First-principles data

Task: estimate the PBEsol, with the gap widened to HSE06's result for 2H-PbI2 (carriers: electrons).
Answer: electronic permittivity with the gap widened to HSE06's 5.7 and static permittivity with the gap widened to HSE06's 18.1

Q: What does PBEsol, with the gap widened to HSE06's give for K2ZnSn [Cmcm] (carriers: electrons)?
A: The electronic permittivity with the gap widened to HSE06's is 10.1 and the static permittivity with the gap widened to HSE06's is 15.6.

Q: What does PBEsol, with the gap widened to HSE06's give for Cd2SiO4 [I-42m] (carriers: electrons)?
A: The electronic permittivity with the gap widened to HSE06's is 3.0 and the static permittivity with the gap widened to HSE06's is 7.3.

Q: What does PBEsol, with the gap widened to HSE06's give for 2H-WSeS (carriers: holes)?
A: The electronic permittivity with the gap widened to HSE06's is 10.8 and the static permittivity with the gap widened to HSE06's is 11.0.

Task: estimate the PBEsol, with the gap widened to HSE06's result for CsCl-type TlBr (carriers: electrons).
Answer: electronic permittivity with the gap widened to HSE06's 5.5 and static permittivity with the gap widened to HSE06's 62.4

Task: estimate the PBEsol, with the gap widened to HSE06's result for SrZn2P2 [P-3m1] (carriers: both).
Answer: electronic permittivity with the gap widened to HSE06's 9.8 and static permittivity with the gap widened to HSE06's 18.4

Task: estimate the PBEsol, with the gap widened to HSE06's result for zinc-blende GaP (carriers: holes).
Answer: electronic permittivity with the gap widened to HSE06's 9.5 and static permittivity with the gap widened to HSE06's 11.5

Q: What does PBEsol, with the gap widened to HSE06's give for AlN [F-43m] (carriers: holes)?
A: The electronic permittivity with the gap widened to HSE06's is 4.1 and the static permittivity with the gap widened to HSE06's is 7.8.

Task: estimate the PBEsol, with the gap widened to HSE06's result for zinc-blende ZnSe.
Answer: electronic permittivity with the gap widened to HSE06's 6.2 and static permittivity with the gap widened to HSE06's 9.3

Task: estimate the PBEsol, with the gap widened to HSE06's result for Cs2HgO2 [I4/mmm] (carriers: electrons).
Answer: electronic permittivity with the gap widened to HSE06's 3.0 and static permittivity with the gap widened to HSE06's 9.4

Task: estimate the PBEsol, with the gap widened to HSE06's result for CsMgH3 [R-3m] (carriers: holes).
Answer: electronic permittivity with the gap widened to HSE06's 3.4 and static permittivity with the gap widened to HSE06's 8.4

Q: What does PBEsol, with the gap widened to HSE06's give for LiBaH3 [Pm-3m] (carriers: holes)?
A: The electronic permittivity with the gap widened to HSE06's is 4.5 and the static permittivity with the gap widened to HSE06's is 14.0.

Task: estimate the PBEsol, with the gap widened to HSE06's result for β-BeO (carriers: holes).
Answer: electronic permittivity with the gap widened to HSE06's 2.8 and static permittivity with the gap widened to HSE06's 6.8

Task: estimate the PBEsol, with the gap widened to HSE06's result for LuHSe [P6_3/mmc] (carriers: holes).
Answer: electronic permittivity with the gap widened to HSE06's 8.0 and static permittivity with the gap widened to HSE06's 16.7

Q: What does PBEsol, with the gap widened to HSE06's give for K2AuSb [Cmcm] (carriers: electrons)?
A: The electronic permittivity with the gap widened to HSE06's is 7.0 and the static permittivity with the gap widened to HSE06's is 12.8.

Task: estimate the PBEsol, with the gap widened to HSE06's result for K5LiO2S [P4/mmm].
Answer: electronic permittivity with the gap widened to HSE06's 2.7 and static permittivity with the gap widened to HSE06's 8.2

Task: estimate the PBEsol, with the gap widened to HSE06's result for K2MgH4 [I4/mmm] (carriers: holes).
Answer: electronic permittivity with the gap widened to HSE06's 3.0 and static permittivity with the gap widened to HSE06's 7.7

Task: estimate the PBEsol, with the gap widened to HSE06's result for BeNH [P4/nmm] (carriers: electrons).
Answer: electronic permittivity with the gap widened to HSE06's 3.0 and static permittivity with the gap widened to HSE06's 5.1

Task: estimate the PBEsol, with the gap widened to HSE06's result for BaCdAsI [P-3m1] (carriers: electrons).
Answer: electronic permittivity with the gap widened to HSE06's 7.6 and static permittivity with the gap widened to HSE06's 12.7